Calculated properties

Formula, Space group, System, Method, Remark, E_f [eV]
BaSrMg2Si2, P4mm, "neutral Ba vacancy, 24-atom cell, from the pure elements", DFT-PBEsol, -, 2.76
tetragonal TaNbCo5Ni, P4/mmm, "neutral Co vacancy (next to 8 Co and 4 Nb), 32 atoms per supercell, pure elements as reference", r²SCAN+rVV10, doubtful: it includes the strain energy of another functional's geometry, 1.15
trigonal MgCd2S2Te, P3m1, "neutral O interstitial defect, 24 atoms per supercell, pure elements as reference", SevenNet-l3i5 (machine-learned potential), -, -0.69
hexagonal Zr5CuSb3, P63/mcm, "neutral Sb-on-Cu antisite, 36 atoms per supercell, pure elements as reference", r²SCAN+D3(BJ)+SOC, doubtful: it includes the strain energy of another functional's geometry, -0.84
orthorhombic MgPtPdAg, Pmmm, "neutral Ag-on-Pt antisite, 32 atoms per supercell, pure elements as reference", rev-vdW-DF2, doubtful: it includes the strain energy of another functional's geometry, 0.31
Mg2Zn3S5, Imm2, "neutral S interstitial, 30-atom cell, from the pure elements", r²SCAN+D3(BJ), doubtful: it includes the strain energy of another functional's geometry, 1.47
orthorhombic La3Pt2Cu2Ge4, Immm, "neutral La vacancy (14-fold site), 33 atoms per supercell, pure elements as reference", DFT-PBEsol, -, 4.21
orthorhombic Nb2CN, Cmc21, "neutral Nb vacancy, 32 atoms per supercell, pure elements as reference", r²SCAN+SOC, doubtful: it includes the strain energy of another functional's geometry, 4.23
HgGa2Se3Te, P1, "neutral Te vacancy, 35-atom cell, from the pure elements", DFT-PBEsol, -, 1.60
WSe6ICl6, P-1, "neutral Se vacancy (site 2 of 3), 28-atom cell, from the pure elements", DFT-r2SCAN, doubtful: it includes the strain energy of another functional's geometry, 0.32
tetragonal Sn8GeSi7, P-4, "neutral Si self-interstitial, 32 atoms per supercell, pure elements as reference", rMS-RPBEl, doubtful: it includes the strain energy of another functional's geometry, 2.86
In5Al, Cmmm, "neutral In vacancy (site 1 of 3), 36-atom cell, Al-rich", optPBE-vdW, doubtful: it includes the strain energy of another functional's geometry, -0.03
rhombohedral Sc8P3Te3S, R-3m, "neutral P self-interstitial, 30 atoms per supercell, pure elements as reference", r²SCAN-L, doubtful: it includes the strain energy of another functional's geometry, -3.77
Al3B2N5, R3m, "neutral N vacancy (site 5 of 5), 40-atom cell, from the pure elements", WC, doubtful: it includes the strain energy of another functional's geometry, 5.51
tetragonal Rh2Ni2AsP, P4mm, "neutral Rh-on-As antisite, 24 atoms per supercell, pure elements as reference", OFR2, doubtful: it includes the strain energy of another functional's geometry, 3.64
trigonal YAuIn, P31m, "neutral In-on-Y antisite, 27 atoms per supercell, pure elements as reference", DFT-r2SCAN, -, 2.05
monoclinic In3GaP2Sb2, Pm, "neutral Sb vacancy (next to 1 Ga and 3 In), 32 atoms per supercell, pure elements as reference", DFT-r2SCAN, -, 1.16
monoclinic InGa5P4As2, Pm, "neutral Ga vacancy (site 3 of 5), 24 atoms per supercell, pure elements as reference", DFT-r2SCAN, -, 3.39
monoclinic CaAg6In6, C2/m, "neutral In vacancy (site 2 of 3), 26 atoms per supercell, pure elements as reference", DFT-HSE06, doubtful: it includes the strain energy of another functional's geometry, 1.01
Ag3Zn4Al2, C2/m, "neutral Ag vacancy (next to 2 Ag, 3 Al and 7 Zn), 36-atom cell, from the pure elements", DFT-PBEsol, -, 0.71
FeCo2PtN, P4/mmm, "neutral H interstitial, 30-atom cell, from the pure elements", DFT-PBEsol, -, 0.04
triclinic Ge6SSe4Te, P1, "neutral Ge vacancy (site 4 of 6), 24 atoms per supercell, pure elements as reference", DFT-PBEsol, -, 0.50
tetragonal SrCa2ZnN, P4/mmm, "neutral N self-interstitial, 30 atoms per supercell, pure elements as reference", MACE-MPA-0 (machine-learned potential), -, -1.22
monoclinic Rb2TlInO4, P2/m, "neutral In vacancy, 32 atoms per supercell, pure elements as reference", WC, doubtful: it includes the strain energy of another functional's geometry, 8.57
KTlAu2Te2, P-3m1, "neutral Tl vacancy, 24-atom cell, from the pure elements", DFT-r2SCAN, -, 0.84
orthorhombic Sc2Zn3Si, Fmmm, "neutral Sc vacancy (next to 2 Sc, 2 Si and 10 Zn), 36 atoms per supercell, pure elements as reference", DFT-r2SCAN, -, 2.76
monoclinic In6NPAs4, Pm, "neutral In vacancy (site 5 of 6), 24 atoms per supercell, pure elements as reference", DFT-PBEsol, -, 2.33
monoclinic CaY2ZrP4, P2/m, "neutral Zr-on-Ca antisite, 32 atoms per supercell, pure elements as reference", PET-OMAD-S (machine-learned potential), -, -1.06
monoclinic Mn2Cl2BrI, Cm, "neutral Br-on-I antisite, 24 atoms per supercell, pure elements as reference", DFT-HSE06, doubtful: it includes the strain energy of another functional's geometry, -0.77
monoclinic LaPd8Cu4, C2/m, "neutral Pd vacancy (14-fold site), 26 atoms per supercell, pure elements as reference", DFT-PBEsol, -, 1.52
monoclinic SrMg7Al5, Cm, "neutral Mg-on-Al antisite (12-fold site), 26 atoms per supercell, pure elements as reference", PET-MAD-S 1.6 (machine-learned potential), -, 0.03
rhombohedral Sc2In2GaN5, R-3m, "neutral Sc vacancy, 30 atoms per supercell, pure elements as reference", DFT-PBEsol, doubtful, 8.86